With r2SCAN+rVV10, we obtain for cubic In2SiCl6 [Fm-3m] a ρ_calc of 3.57 g/cc, a ΔE vs. competing phases of 87 meV atom⁻¹ and an atomisation energy per atom of 3.21 eV per atom.
With r2SCAN, we obtain for tetragonal Cs3AuSn4 [P-4m2] a ρ_calc of 4.96 g/cc, a ΔE vs. competing phases of 44 meV atom⁻¹ and an atomisation energy per atom of 2.70 eV per atom.
With r2SCAN, we obtain for monoclinic Ba2ZnH6 [C2] a ρ_calc of 3.72 g/cc, a ΔE vs. competing phases of 65 meV atom⁻¹ and an atomisation energy per atom of 2.62 eV per atom.
With r2SCAN+D4, we obtain for monoclinic SbIBr2Cl6 [C2] a ρ_calc of 2.90 g/cc and a ΔE vs. competing phases of 21 meV atom⁻¹.
Calculations on cubic LiZrRuH6 [F-43m] with r2SCAN yield a ρ_calc of 4.78 g/cc, a ΔE vs. competing phases of 9 meV atom⁻¹, an atomisation energy per atom of 3.45 eV per atom and a DOS at the Fermi level of 0.39 per eV per atom.
Calculations on rhombohedral Li5Pt2H12 [R-3m] with r2SCAN yield a ρ_calc of 3.63 g/cc, a ΔE vs. competing phases of 109 meV atom⁻¹, an atomisation energy per atom of 2.82 eV per atom and a DOS at the Fermi level of 0.10 per eV per atom.
Calculations on Li4SiO3(O2) [P21/m] with r2SCAN yield a ρ_calc of 2.41 g/cc, a ΔE vs. competing phases of 109 meV atom⁻¹ and an atomisation energy per atom of 4.71 eV per atom.
Calculations on WOs3 [P63/mmc] with PBE yield a ρ_calc of 21.27 g/cc, a ΔE vs. competing phases of 26 meV atom⁻¹, an atomisation energy per atom of 8.43 eV per atom and a DOS at the Fermi level of 0.64 per eV per atom.
Calculations on orthorhombic BaGdAuSe3 [Cmcm] with r2SCAN yield a ρ_calc of 7.39 g/cc, a ΔE vs. competing phases of 15 meV atom⁻¹ and an atomisation energy per atom of 4.58 eV per atom.
Calculations on ZrMn6Sn4P2 [P6/mmm] with r2SCAN yield a ρ_calc of 6.79 g/cc, a ΔE vs. competing phases of 208 meV atom⁻¹, an atomisation energy per atom of 3.66 eV per atom and a DOS at the Fermi level of 0.44 per eV per atom.
Calculations on triclinic NiMn2O5 [P-1] with PBE yield a ρ_calc of 5.39 g/cc, an atomisation energy per atom of 4.95 eV per atom and a DOS at the Fermi level of 0.06 per eV per atom.
Calculations on Cu2WO4 [I41/a] with r2SCAN+U yield a ρ_calc of 3.72 g/cc and a ΔE vs. competing phases of 185 meV atom⁻¹.
With r2SCAN, we obtain for tetragonal Cs2CdF4 [I4/mmm] a ρ_calc of 5.10 g/cc, a ΔE vs. competing phases of -8 meV atom⁻¹ and an atomisation energy per atom of 3.63 eV per atom.
Calculations on tetragonal CaRu2SiAs [P4/mmm] with r2SCAN+rVV10 yield a ρ_calc of 6.62 g/cc, a ΔE vs. competing phases of 40 meV atom⁻¹, an atomisation energy per atom of 5.46 eV per atom and a DOS at the Fermi level of 0.42 per eV per atom.
Calculations on monoclinic Sr3CaCu2 [Pm] with r2SCAN yield a ρ_calc of 3.27 g/cc, a ΔE vs. competing phases of 32 meV atom⁻¹, an atomisation energy per atom of 2.57 eV per atom and a DOS at the Fermi level of 0.83 per eV per atom.
With r2SCAN+U, we obtain for tetragonal K2V4O9 [I-4] a ρ_calc of 2.71 g/cc and a ΔE vs. competing phases of 42 meV atom⁻¹.